Relaxed structures from a DFT study of randomly placed Ag atoms on Ni sites in NiSi (Pnma); 12.0 per 100 lattice sites, or 24% of the Ni sites

They can include metastable forms, forms that only their symmetry keeps from distorting, and reference structures, such as a clean host or a free molecule. Many lattices were held, and may come from another functional. Learned potentials proposed many of the starting structures, and made any amorphous part.

A periodic cell (23 Ag, 73 Ni and 96 Si atoms), relaxed in PBEsol with the lattice free:
192
Lattice="0.0069 6.8113 -11.5053 -10.5823 -6.7783 -5.7267 -10.5806 6.7699 5.7341" pbc="T T T"
Ni -10.567 -0.764 -15.407
Si -12.279 0.693 -14.675
Si -14.251 2.553 -13.781
Si -8.773 2.608 -13.733
Ni -15.765 4.295 -13.361
Ni -10.482 4.283 -13.255
Ni -5.253 4.252 -13.326
Ni -10.479 0.796 -13.237
Ni -7.865 0.839 -12.57
Ni -13.165 0.918 -12.567
Ni -13.105 4.315 -12.639
Ni -7.925 4.383 -12.578
Si -11.656 -0.827 -12.081
Si -11.374 2.55 -12.066
Si -16.913 5.92 -12.118
Si -6.289 5.956 -12.07
Si -6.439 2.715 -12.03
Si -11.426 5.867 -11.912
Si -14.888 4.391 -11.301
Si -9.589 -2.55 -11.218
Si -14.937 0.672 -11.139
Si -9.544 0.959 -11.077
Si -4.339 4.228 -11.147
Si -9.581 4.275 -10.993
Ag -13.247 2.64 -10.492
Ni -13.282 -0.844 -10.386
Ni -8.029 -0.847 -10.429
Ni -7.985 2.595 -10.366
Ni -18.542 5.876 -10.409
Ni -13.204 5.944 -10.424
Ni -7.977 6.018 -10.395
Ni -2.655 5.975 -10.393
Ag -10.673 -0.868 -9.72
Ag -15.901 2.607 -9.72
Ni -10.578 2.569 -9.744
Ag -5.333 5.93 -9.661
Ni -10.547 5.98 -9.706
Ag -10.671 -4.158 -9.642
Ag -5.353 2.561 -9.646
Ag -15.949 5.852 -9.642
Si -17.773 7.704 -9.156
Si -1.661 4.281 -9.137
Si -12.052 4.359 -9.136
Si -12.179 7.59 -9.05
Si -7.099 0.796 -9.049
Si -12.5 0.868 -8.999
Si -7.167 4.313 -8.997
Si -7.033 7.664 -8.95
Si -17.694 4.282 -8.88
Si -12.449 -2.448 -8.843
Si -8.755 -0.869 -8.205
Si -8.832 2.634 -8.172
Si -13.967 5.969 -8.217
Si -14.218 9.346 -8.173
Si -14.238 -0.813 -8.109
Si -3.462 2.53 -8.101
Si -19.432 5.938 -8.138
Si -3.479 5.942 -8.059
Si -8.912 5.975 -8.145
Si -8.981 9.328 -8.032
Si -14.269 2.426 -7.916
Ni -5.239 0.816 -7.589
Ni -10.534 -2.431 -7.467
Ni -15.857 0.832 -7.476
Ag -10.553 0.867 -7.545
Ni -10.52 4.218 -7.469
Ni -5.264 4.321 -7.544
Ag -15.863 7.621 -7.523
Ni -10.511 7.624 -7.522
Ni -5.233 7.557 -7.54
Ni -10.495 11.043 -7.467
Ni -15.834 4.264 -7.415
Ni -7.928 0.843 -6.855
Ni -2.568 4.23 -6.888
Ni -13.129 7.686 -6.867
Ni -7.952 11.036 -6.868
Ag -13.049 11.091 -6.86
Ag -7.846 -2.599 -6.77
Ni -18.422 4.207 -6.784
Ni -7.952 4.321 -6.827
Ni -7.924 7.606 -6.832
Ni -13.273 -2.448 -6.729
Ni -13.201 0.793 -6.722
Ag -13.161 4.223 -6.722
Si -6.231 2.562 -6.514
Si -6.22 9.341 -6.54
Si -11.537 -4.196 -6.442
Si -6.242 -0.718 -6.194
Si -16.802 2.531 -6.192
Si -6.303 5.935 -6.212
Si -11.471 6.027 -6.169
Si -11.596 -0.93 -6.062
Si -16.875 5.86 -6.093
Si -11.4 9.256 -6.144
Si -11.406 12.868 -6.119
Si -11.468 2.535 -5.988
Si -4.347 0.692 -5.435
Si -4.348 4.411 -5.445
Si -15.059 -2.473 -5.258
Si -14.967 0.83 -5.252
Si -9.706 4.34 -5.291
Si -9.672 7.563 -5.294
Si -9.706 11.113 -5.285
Si -9.691 -2.468 -5.228
Si -9.617 0.765 -5.164
Si -14.695 7.577 -5.215
Si -15.03 4.283 -5.123
Ag -13.245 -4.236 -4.652
Ni -18.548 2.504 -4.692
Ag -2.673 2.518 -4.726
Ag -7.919 2.595 -4.722
Ni -13.231 5.93 -4.652
Ni -7.99 5.95 -4.68
Ag -7.952 9.319 -4.736
Ni -13.207 9.353 -4.659
Ni -7.98 -4.189 -4.625
Ni -13.339 -0.839 -4.646
Ni -7.967 -0.846 -4.629
Ni -13.324 2.468 -4.639
Ni -5.382 -0.823 -3.981
Ni -15.933 2.522 -3.978
Ni -5.311 5.914 -3.963
Ni -15.919 6.046 -3.952
Ni -10.637 5.975 -3.976
Ni -10.594 9.333 -3.957
Ag -10.609 -4.311 -3.855
Ni -10.603 -0.867 -3.904
Ni -15.973 -0.827 -3.946
Ni -10.543 2.555 -3.919
Ag -5.293 2.557 -3.936
Si -12.162 0.845 -3.499
Si -17.477 4.248 -3.529
Si -12.404 4.193 -3.453
Si -12.273 7.626 -3.393
Si -6.979 -2.53 -3.336
Si -17.492 0.934 -3.276
Si -6.953 7.472 -3.268
Si -12.26 -2.339 -3.232
Si -1.721 0.637 -3.216
Si -7.017 0.691 -3.215
Si -6.997 4.432 -3.214
Si -14.239 -0.913 -2.516
Si -3.692 -0.795 -2.51
Si -14.272 2.657 -2.474
Si -14.187 5.924 -2.467
Si -8.831 6.038 -2.474
Si -8.906 -0.842 -2.413
Si -19.377 2.389 -2.443
Si -8.838 2.449 -2.324
Si -8.987 9.333 -2.293
Si -3.565 2.525 -2.124
Ag -10.572 4.329 -1.892
Ni -10.555 7.549 -1.877
Ni -10.547 11.106 -1.884
Ni -15.798 0.842 -1.79
Ni -10.539 0.804 -1.821
Ni -5.245 0.812 -1.794
Ni -15.872 4.291 -1.827
Ni -5.231 4.255 -1.771
Ni -13.255 4.277 -1.155
Ni -13.179 7.546 -1.166
Ni -2.582 0.729 -1.082
Ag -13.162 0.834 -1.111
Ni -7.9 0.783 -1.075
Ni -18.401 0.861 -1.074
Ni -7.927 4.253 -1.131
Ni -7.865 7.673 -1.129
Si -11.519 9.323 -0.821
Si -6.142 2.534 -0.566
Si -6.186 5.926 -0.56
Si -11.335 2.488 -0.456
Si -16.717 2.468 -0.419
Si -11.591 6.048 -0.375
Si -4.371 0.812 0.339
Si -9.667 7.7 0.259
Si -9.686 0.737 0.384
Si -20.066 0.76 0.425
Si -15.059 4.329 0.362
Si -15.038 0.822 0.451
Si -9.79 4.265 0.512
Ag -13.263 2.638 1.038
Ag -7.982 2.554 1.02
Ag -7.984 5.934 1.044
Ni -13.317 5.866 1.06
Ni -15.94 2.547 1.764
Ni -10.596 2.46 1.787
Ni -5.31 2.491 1.772
Ni -10.547 6.091 1.757
Si -11.971 4.368 2.3
Si -6.922 4.218 2.546
Si -8.957 5.943 3.472
Ni -10.503 7.624 3.969

A periodic cell (23 Ag, 73 Ni and 96 Si atoms), relaxed in PBEsol with the lattice free:
192
Lattice="0.0125 -0.0141 -11.5046 -10.6351 -10.195 -0.0009 -10.5956 10.1551 0.0235" pbc="T T T"
Si -4.311 -2.507 -11.106
Si -15.039 -2.415 -11.117
Si -4.475 0.644 -11.069
Si -9.648 0.796 -11.08
Si -9.532 4.099 -11.135
Si -9.601 7.721 -11.097
Si -14.906 -5.986 -10.98
Si -9.633 -5.931 -11
Si -9.602 -2.568 -11.024
Si -20.189 0.777 -10.895
Si -14.726 4.001 -10.946
Si -14.987 0.9 -10.76
Ag -13.255 -4.118 -10.513
Ni -13.192 -0.944 -10.46
Ni -13.116 2.38 -10.481
Ni -8.026 6.015 -10.503
Ni -8.111 -7.604 -10.359
Ni -8.026 -4.202 -10.372
Ni -18.627 -0.927 -10.415
Ni -7.996 -0.87 -10.403
Ni -2.758 -0.817 -10.387
Ni -8.014 2.381 -10.425
Ni -2.692 2.462 -10.381
Ni -13.304 5.875 -10.405
Ni -16.005 -4.261 -9.845
Ni -16.07 -0.859 -9.755
Ni -10.612 2.529 -9.783
Ag -10.659 5.87 -9.757
Ni -10.595 -7.714 -9.688
Ag -5.381 -4.325 -9.716
Ni -10.604 -4.246 -9.739
Ni -5.402 -0.952 -9.704
Ni -10.515 -0.866 -9.723
Ag -5.39 2.418 -9.67
Ni -16.165 2.639 -9.685
Ni -10.61 9.309 -9.678
Si -7.143 4.271 -9.374
Si -12.25 -6.059 -9.304
Si -12.129 0.742 -9.226
Si -17.728 0.81 -9.222
Si -12.314 4.083 -9.183
Si -17.618 -2.576 -9.101
Si -12.048 -2.45 -9.121
Si -1.641 0.785 -9.092
Si -12.524 7.654 -9.135
Si -7.198 -5.964 -8.994
Si -7.079 -2.477 -9.024
Si -7.081 0.681 -8.988
Si -14.23 -0.967 -8.456
Si -14.276 2.579 -8.488
Si -14.42 -4.109 -8.241
Si -8.853 -4.149 -8.174
Si -3.69 -0.905 -8.177
Si -19.421 -0.819 -8.206
Si -3.445 2.313 -8.153
Si -8.987 2.354 -8.249
Si -8.729 5.917 -8.218
Si -8.847 -7.772 -8.133
Si -8.909 -0.874 -8.102
Si -14.169 5.986 -8.083
Ni -15.895 -2.415 -7.583
Ag -15.899 0.837 -7.57
Ag -5.288 4.157 -7.561
Ag -10.585 7.649 -7.619
Ni -10.574 -9.443 -7.549
Ag -10.552 -6.031 -7.538
Ni -5.303 -2.565 -7.52
Ni -10.476 -2.547 -7.472
Ni -10.555 0.762 -7.519
Ni -5.272 0.754 -7.503
Ni -15.935 4.19 -7.481
Ni -10.599 4.181 -7.521
Ni -18.511 -2.563 -6.885
Ag -13.224 0.78 -6.852
Ag -13.248 -5.88 -6.807
Ni -7.924 -5.895 -6.817
Ag -13.172 -2.51 -6.79
Ni -7.894 -2.537 -6.807
Ni -2.646 -2.52 -6.822
Ni -2.668 0.673 -6.822
Ni -18.488 0.784 -6.813
Ni -7.923 0.804 -6.806
Ag -13.261 4.062 -6.77
Ag -7.893 4.079 -6.803
Si -11.715 -7.933 -6.261
Si -6.261 -4.238 -6.213
Si -16.677 -4.047 -6.181
Si -6.28 -0.892 -6.209
Si -11.639 5.899 -6.205
Si -11.277 -4.183 -6.054
Si -16.944 -0.924 -6.12
Si -11.343 -0.875 -6.086
Si -1.021 -0.793 -6.106
Si -11.38 2.432 -6.141
Si -16.953 2.606 -6.112
Si -6.228 2.266 -6.045
Si -4.393 -2.583 -5.316
Si -20.201 0.712 -5.345
Si -4.332 0.77 -5.268
Si -9.781 4.081 -5.281
Si -9.616 7.812 -5.318
Si -9.576 -2.541 -5.202
Si -15.098 -2.376 -5.193
Si -9.597 0.803 -5.239
Si -15.071 4.22 -5.155
Si -9.445 -5.76 -5.142
Si -14.94 0.847 -5.031
Si -4.513 4.155 -5.035
Ni -13.33 -7.606 -4.652
Ni -8.073 -7.625 -4.669
Ni -2.807 -0.956 -4.702
Ni -13.213 2.47 -4.667
Ag -7.982 5.944 -4.68
Ag -13.302 -4.194 -4.598
Ni -7.92 -4.103 -4.634
Ni -18.631 -0.914 -4.642
Ni -13.206 -0.913 -4.633
Ni -7.965 -0.89 -4.644
Ni -8.021 2.421 -4.61
Ni -13.309 5.945 -4.593
Ni -5.343 -4.194 -3.966
Ni -5.393 -0.892 -3.998
Ni -16.044 2.545 -3.956
Ag -10.642 -7.614 -3.949
Ni -15.944 -4.166 -3.917
Ni -10.572 -0.857 -3.921
Ni -16.074 -0.792 -3.908
Ni -5.366 2.365 -3.905
Ni -10.619 2.486 -3.906
Ag -10.623 5.984 -3.858
Ni -10.648 9.321 -3.943
Ni -10.611 -4.231 -3.833
Si -1.825 0.738 -3.568
Si -7.108 -5.883 -3.466
Si -17.804 0.826 -3.4
Si -12.196 0.796 -3.446
Si -7.093 4.062 -3.356
Si -6.974 -2.512 -3.293
Si -7.018 0.76 -3.308
Si -12.338 4.147 -3.319
Si -12.376 7.727 -3.256
Si -17.592 -2.491 -3.226
Si -12.165 -2.431 -3.203
Si -12.338 -5.95 -3.139
Si -14.231 -1.029 -2.582
Si -14.123 2.55 -2.601
Si -19.496 -0.969 -2.46
Si -3.721 -0.948 -2.502
Si -3.545 2.505 -2.533
Si -8.861 -4.204 -2.368
Si -8.895 -0.851 -2.436
Si -8.92 2.468 -2.365
Si -14.119 5.99 -2.408
Si -8.729 -7.569 -2.315
Si -14.202 -4.129 -2.222
Si -8.879 5.934 -2.069
Ag -10.605 -9.374 -1.787
Ni -5.277 -2.582 -1.783
Ni -15.884 -2.514 -1.783
Ni -10.455 -2.534 -1.768
Ni -5.282 0.744 -1.802
Ni -10.549 0.81 -1.787
Ag -15.919 0.904 -1.801
Ag -15.877 4.222 -1.785
Ni -10.561 4.222 -1.79
Ag -5.264 4.207 -1.811
Ni -10.507 -5.973 -1.741
Ni -10.599 7.672 -1.746
Ni -13.268 -6.007 -1.056
Ni -18.533 -2.493 -1.053
Ni -7.941 -2.451 -1.09
Ni -2.641 -2.474 -1.093
Ni -13.193 -2.409 -1.081
Ag -13.232 0.732 -1.063
Ni -7.949 0.724 -1.093
Ni -18.563 0.753 -1.062
Ni -13.203 4.134 -1.125
Ni -7.856 4.152 -1.092
Ni -7.935 -5.871 -1.049
Ag -2.587 0.814 -1.032
Si -11.412 -4.234 -0.592
Si -6.41 2.332 -0.551
Si -11.724 5.91 -0.64
Si -16.942 -4.137 -0.458
Si -6.469 -4.111 -0.53
Si -6.291 -0.908 -0.454
Si -11.431 2.568 -0.499
Si -16.942 -0.908 -0.409
Si -11.398 -0.938 -0.42
Si -11.541 -7.477 -0.307
Si -17.058 2.554 -0.302
Si -11.562 9.126 -0.255

A periodic cell (23 Ag, 73 Ni and 96 Si atoms), relaxed in PBEsol with the lattice free:
192
Lattice="5.2562 -0.0186 -11.4482 10.5084 6.8798 5.7329 5.2624 -13.7563 -0.0187" pbc="T T T"
Ni 7.838 -7.562 -10.376
Ag 7.9 -0.867 -10.389
Ni 7.835 -4.276 -10.324
Ag 10.45 -11.058 -9.646
Ag 10.41 -7.848 -9.6
Ni 10.538 -4.296 -9.562
Ag 5.211 -0.926 -9.608
Si 8.564 -9.431 -9.143
Si 8.797 -5.899 -9.012
Si 8.907 -2.694 -8.955
Si 8.944 0.849 -8.843
Si 6.867 -7.578 -8.217
Si 6.951 -4.293 -8.127
Si 12.275 -4.34 -8.056
Si 12.23 -0.886 -8.114
Si 12.322 -11.15 -8.031
Si 12.212 -7.703 -8.04
Si 7.045 -0.978 -7.888
Ag 15.857 -9.451 -7.513
Ni 15.865 -6.106 -7.45
Ni 10.565 -6.003 -7.498
Ni 5.316 -2.698 -7.479
Ni 10.63 -2.599 -7.5
Ni 10.706 0.825 -7.526
Ag 5.261 0.885 -7.494
Ni 10.565 -9.465 -7.351
Ni 13.268 -2.587 -6.869
Ni 13.241 0.845 -6.905
Ni 13.161 4.232 -6.87
Ag 7.912 -9.429 -6.773
Ni 7.979 -6.067 -6.836
Ni 13.224 -6.067 -6.77
Ni 7.939 -2.682 -6.76
Ni 18.431 -6.122 -6.722
Ni 7.854 0.847 -6.732
Ag 13.259 -9.406 -6.615
Si 9.522 -4.318 -6.355
Si 9.47 -0.888 -6.387
Si 14.676 5.864 -6.254
Si 14.814 -4.442 -6.155
Si 4.425 -1.045 -6.208
Si 9.534 2.314 -6.18
Si 14.739 2.56 -6.205
Si 9.666 -7.65 -6.133
Si 14.798 -0.755 -6.145
Si 9.618 -11.162 -6.008
Si 14.9 -7.575 -5.983
Si 6.28 -5.938 -5.406
Si 11.644 -2.559 -5.39
Si 11.628 0.906 -5.4
Si 6.067 -9.486 -5.252
Si 11.519 -6.095 -5.313
Si 16.679 0.928 -5.255
Si 16.555 4.068 -5.31
Si 16.765 -6.074 -5.181
Si 6.224 -2.642 -5.221
Si 11.609 4.369 -5.15
Si 11.359 -9.447 -5.067
Si 6.259 0.873 -5.042
Si 16.675 -2.528 -4.916
Ni 7.845 -7.78 -4.671
Ni 13.125 -4.375 -4.652
Ni 7.86 -4.348 -4.684
Ag 2.572 -0.882 -4.7
Ni 7.806 -0.87 -4.676
Ni 7.837 -11.218 -4.627
Ni 18.375 -7.787 -4.571
Ni 13.092 -7.708 -4.562
Ni 18.271 -4.318 -4.634
Ni 13.112 -0.807 -4.647
Ni 13.092 2.591 -4.623
Ni 7.834 2.59 -4.545
Ni 5.264 -4.412 -3.991
Ni 15.681 -4.372 -3.963
Ag 10.458 -4.244 -3.96
Ni 5.242 -0.898 -3.956
Ag 10.42 -0.799 -4.008
Ni 10.494 -11.184 -3.855
Ni 15.762 -7.795 -3.865
Ni 10.488 -7.676 -3.918
Ag 5.181 -7.578 -3.866
Ni 15.667 -0.726 -3.946
Ag 10.449 2.539 -3.852
Ni 15.674 2.554 -3.915
Si 3.805 -2.717 -3.452
Si 14.156 -2.579 -3.549
Si 8.9 -9.459 -3.401
Si 8.796 -6.111 -3.447
Si 8.536 -2.575 -3.366
Si 13.997 -9.376 -3.27
Si 14.142 -6.079 -3.34
Si 19.058 -6.015 -3.309
Si 3.652 0.907 -3.295
Si 14.061 0.93 -3.329
Si 8.595 0.832 -3.234
Si 13.995 4.186 -3.223
Si 7.032 -11.117 -2.463
Si 6.936 -4.262 -2.466
Si 7.048 -7.938 -2.425
Si 12.179 -7.71 -2.356
Si 12.325 -4.562 -2.423
Si 17.318 -4.391 -2.409
Si 1.603 -0.927 -2.4
Si 12.307 -0.631 -2.43
Si 17.46 -7.787 -2.314
Si 6.886 -0.897 -2.339
Si 6.943 2.612 -2.326
Si 12.238 2.568 -2.226
Ni 5.236 -9.477 -1.842
Ni 10.599 -9.426 -1.817
Ni 15.805 -6.105 -1.785
Ni 10.527 -6.035 -1.792
Ni 15.783 -2.597 -1.849
Ag 10.531 -2.47 -1.825
Ni 5.363 0.845 -1.819
Ni 10.465 0.833 -1.759
Ni 15.824 0.998 -1.839
Ni 10.521 4.275 -1.777
Ni 5.316 -5.857 -1.727
Ni 5.336 -2.673 -1.725
Ni 2.679 0.785 -1.201
Ni 8.076 -9.504 -1.147
Ni 13.157 -9.454 -1.095
Ni 13.284 -6.102 -1.056
Ni 18.39 -5.972 -1.075
Ag 2.728 -2.673 -1.084
Ni 7.887 -2.589 -1.072
Ag 13.19 -2.605 -1.108
Ni 7.859 0.87 -1.055
Ni 13.217 0.916 -1.054
Ag 7.927 -6.091 -1.049
Ni 13.174 4.272 -1.037
Si 9.738 -11.2 -0.655
Si 14.972 -0.748 -0.716
Si 4.332 -7.56 -0.593
Si 14.843 -7.817 -0.52
Si 14.898 -4.386 -0.497
Si 9.527 -4.286 -0.488
Si 4.552 -0.829 -0.531
Si 9.482 2.576 -0.534
Si 9.676 -7.834 -0.434
Si 9.454 -0.726 -0.387
Si 14.809 2.574 -0.434
Si 4.428 -4.347 -0.289
Si 6.126 -12.929 0.242
Si 6.255 -9.335 0.169
Si 11.534 -6.169 0.323
Si 16.642 -5.979 0.418
Si 11.353 0.971 0.389
Si 11.344 4.176 0.397
Si 11.456 -9.489 0.46
Si 6.241 -2.606 0.534
Si 6.188 0.87 0.501
Si 6.188 -5.939 0.598
Si 11.35 -2.571 0.615
Ag 7.887 -11.283 0.937
Ni 13.103 -7.884 0.993
Ni 13.06 -4.317 0.993
Ag 13.112 -0.752 1.048
Ni 7.82 2.585 1.041
Ni 7.847 -7.768 1.06
Ni 7.765 -0.801 1.066
Ni 13.056 2.6 1.054
Ni 7.858 -4.332 1.151
Ni 15.719 -7.831 1.672
Ni 15.763 -4.288 1.72
Ni 10.431 -0.789 1.748
Ni 5.255 2.556 1.745
Ni 10.368 2.58 1.723
Ni 10.526 -7.694 1.751
Ni 5.255 -0.873 1.799
Si 14.058 -6.088 1.929
Ag 10.448 -4.497 1.858
Si 8.914 -9.396 2.188
Si 14.087 -2.774 2.326
Si 8.667 -2.489 2.279
Si 8.816 0.868 2.311
Si 8.807 4.263 2.361
Si 8.759 -6.192 2.491
Si 14.033 1.142 2.574
Si 12.339 -7.654 3.231
Si 7.033 2.513 3.236
Si 12.029 2.512 3.225
Si 12.411 -4.547 3.31
Si 12.105 -0.545 3.363
Ag 15.688 -6.023 3.713
Ag 10.547 -2.579 3.9
Ni 10.453 0.914 3.94
Ni 10.509 4.253 3.909
Ag 13.104 -2.445 4.704
Ni 13.163 1.032 4.716
Si 14.716 -4.303 5.219
